{"compound": "Mo(NtBu)2(NMe2)2 adsorbed on amorphous SiO2 with 4.1 F per nm²", "system": "adsorbed without dissociation, 0.69/nm²", "method": "RPBE-D3//r2SCAN+rVV10", "remark": "not checked against measurements; one small patch, and a learned potential made the glass; the surface is metastable, as it has a lower form", "E_ads (negative for stable adsorption) [eV]": -0.74}
{"compound": "5-atom Pt cluster on the Cu(111) surface", "system": "no reaction with the surface", "method": "r2SCAN+rVV10", "remark": "this method missed its lab check; a larger cell may hold a lower, longer shape", "energy of the heaped or upright form less the flat-lying form [eV]": 1.27}
{"compound": "4H-SiC", "space_group": "P6_3mc, #186", "system": "phosphorus at an interstitial site, in the lowest-energy configuration along its migration path", "method": "HSE06", "remark": "a rival form or path lies close; not checked against measurements", "lowest principal value of the elastic dipole tensor for q = -1, EF = E_VBM (positive = expansive) [eV]": 24.7, "middle eigenvalue of the elastic dipole tensor, charge state -1, EF at the valence band maximum (positive for lattice expansion) [eV]": 34.3, "largest eigenvalue of the defect force-dipole tensor at charge -1, with the Fermi level at the valence band edge (positive when the defect expands the lattice) [eV]": 40.1}
{"compound": "thermal ALD of Ni2Si on Ni-terminated δ-Ni2Si(100) (axes b < a < c) from Ni(iPr-amd)2, then Si2Cl6, then H2", "system": "doses: 10 Pa for 2 s then 100 Pa for 10 s then 100 Pa for 10 s, with 5 s purges, iPr-amd: N,N'-diisopropylacetamidinate", "method": "a mean-field microkinetic model on rev-vdW-DF2 (worse than guessing on published processes)", "remark": "this model missed its lab check; growth from the precursor alone may be false; the model has no sink for the precursor's carbon, so any that stays limits growth; self-limited growth, off the film's composition", "net growth per cycle (GPC) of Ni at 100 °C [atoms/nm²]": 18, "net growth per cycle (GPC) of Si at 100 °C [atoms/nm²]": 0.040}
{"compound": "gaseous SnCl2(OH)2", "system": "name: dichlorodihydroxotin", "method": "ωB97X-D3(BJ)", "Hirshfeld partial charge on tin [e]": 0.70, "net charge on each Cl atom from Hirshfeld population analysis [e]": -0.17, "Hirshfeld partial charge of each hydroxide ligand [e]": -0.18}
{"compound": "β-Ga2O3", "system": "vacancy–fluorine defect pair (v_{O}–F_{O}), charge +1, on the O site with 3 Ga at 1.84 to 1.94 Å, atom: F with 3 Ga at 2.05 to 2.12 Å and 1 O at 2.62 Å, part of the defect", "method": "r²SCAN", "ground-state partial charge on fluorine from Bader analysis [e]": -0.80}
{"compound": "Al/Co-terminated (110) face of CoAl with one antimony atom substituted at a top-layer aluminum site", "method": "BEEF-vdW on rescaled rev-vdW-DF2 geometries", "remark": "the same calculation in rev-vdW-DF2 missed its lab check on pure metals", "formation energy of substitutional Sb at the Al site relative to SbH3(g) − 3/2 H2(g) and Al(s) [eV]": -1.63, "energy change on moving the impurity to this site from an equivalent site 4.1 Å below the surface [eV]": -2.44}
{"compound": "dissociative (e,2e) ionization of gas-phase Rh(CO)(PH3) to CO⁺ and neutral Rh(PH3)", "method": "ωB97M-V//ωB97X-D3(BJ)", "remark": "not checked against measurements", "minimum energy thermochemically required for the reaction at 0 K [eV]": 15.79}
{"compound": "(110)-oriented Mo5Si3 surface", "space_group": "I4/mcm, #140", "system": "outer planes as cut: Mo2/Si/Mo2/Mo2Si2 at depths of 0.0/0.1/1.0/2.4 Å, axes: 9.7 × 9.7 × 4.9 Å", "method": "RPBE//rev-vdW-DF2", "remark": "not checked against measurements", "electron work function [eV]": 4.3}
{"compound": "amorphous SiBCN with 8 at.% H (Si28B24N54C8H10 model)", "system": "one N2 molecule, at one cell's bottleneck, in a ring of 3 Si, 4 B, 1 C and 6 N atoms, centred 1.4 Å from the nearest atom of the undisturbed glass, closest contact N to H 1.91 Å", "method": "r2SCAN+rVV10", "remark": "the glass is a bond-switching model; for the intact gas, which may also react with the glass", "jump distance [Å]": 11, "Δr_max of the glass atoms (initial to final state of the jump) [Å]": 0.1, "single-jump Ea from the less stable side (coarser settings) [eV]": 2.36, "barrier height of that single hop above the lower of its two minima, at coarser numerical settings [eV]": 2.37}
{"compound": "heavily hafnium-doped ZnO (P63mc, 6.25% of the zinc replaced, 2.6×10²¹ dopant atoms/cm³)", "system": "neutral dopants on a regular lattice, r2SCAN cell of the dopant-free crystal, SOC off", "method": "LAK on r2SCAN geometries", "remark": "not checked against measurements", "Fermi level position above the CBM (pristine host, same electron density, compensating jellium) [eV]": 2.400}
{"compound": "cyclo[CCHCHCHCHCH]* -> cyclo[CCCHCHCHCH]* + H* on Al-terminated RuAl(100)", "method": "rev-vdW-DF2", "dTS(C-H), breaking bond [Å]": 1.46, "modulus of the imaginary harmonic frequency of the transition structure on a rigid slab [1/cm]": 1234, "q_Bader(ads) at the TS [e]": -1.41, "change in forward activation energy on including zero-point energy [eV]": -0.18}